Calculated properties

With ωB97M-V//r²SCAN+rVV10, we obtain for the reaction SiMe3(NMe2) → SiMe3* + NMe2* (opening one of the surface's Si-N bonds; SiMe3(NMe2) = (dimethylamino)trimethylsilane) on amorphous Si3N4 surface with 4.3 F atoms and 4.3 NH groups per nm² (1.16 nm² cell) (remark: not checked against measurements; its edge-sharing tetrahedra may be unusually reactive; one patch of a glass that a learned potential made; the slab has a lower form) a ΔE_rxn (separated reactants → adsorbed products) of -0.83 eV. With r²SCAN+rVV10//rev-vdW-DF2, we obtain for the dissociation of adsorbed SiClCH3 into adsorbed CH3 and SiCl on the Si-terminated (112) surface of tetragonal WSi2 (remark: not checked against measurements) a reaction energy at infinite separation of the adsorbed species of -0.15 eV. Calculations on the reaction MoO2Cl2 → MoO2Cl* + Cl* at a full inhibitor layer of trimethylamine (bound by NMe3 → C3H8N* + ½ H2; 3.3 per nm²) on clean Mo(110) (1.54 nm² cell) with rev-vdW-DF2//r²SCAN+rVV10 (remark: not checked against measurements) yield a ΔE_rxn (separated reactants → adsorbed products) of -3.76 eV. With r²SCAN+rVV10//rev-vdW-DF2, we obtain for the reaction SiHOCH3* → SiOCH3* + H* on Si-terminated NbSi2(10-12) (remark: not checked against measurements; the surface itself rearranges) a reaction energy at infinite separation of the adsorbed species of -0.43 eV. Calculations on decomposition of surface-bound RuF2 to RuF* and F* on Ru/Si-terminated CsCl-type RuSi (110) with rev-vdW-DF2 (remark: this method puts whole depositions too far uphill) yield a reaction energy at infinite separation of the adsorbed species of -0.79 eV. With rev-vdW-DF2, we obtain for the reaction hfac* + HI* → Hhfac* + I* on Rh(111) (Hhfac: hexafluoroacetylacetone (enol), hfac: hexafluoroacetylacetonate) (remark: not checked against measurements) a reaction energy at infinite separation of the adsorbed species of -1.96 eV. Calculations on the reaction [CH3O3S]* + Ru(EtCp)2 → EtCp* + [CH3O3S]Ru(EtCp) (Ru(EtCp)2 = bis(ethylcyclopentadienyl)ruthenium) at a full inhibitor layer of methanesulfonic acid (bound by MeSO3H + OH* → CH3SO3* + H2O; 3.4 per nm²) on OH-terminated amorphous SiO2 (4.1 OH nm⁻²) (1.45 nm² cell) with rev-vdW-DF2//r²SCAN+rVV10 (remark: not checked against measurements; one patch of a glass that a learned potential made; the slab has a lower form) yield a ΔE_rxn (separated reactants → adsorbed products) of 2.04 eV and an overall energy change of reaction from isolated reactants to isolated products of 2.68 eV. Calculations on the reaction ring-C6* → chain-C6* on Al-terminated γ-TiAl(110) (chain-C6: a chain of bare carbon atoms, ring-C6: a ring of bare carbon atoms) with rev-vdW-DF2 (remark: not checked against measurements; the surface itself rearranges) yield a reaction energy at infinite separation of the adsorbed species of -1.87 eV.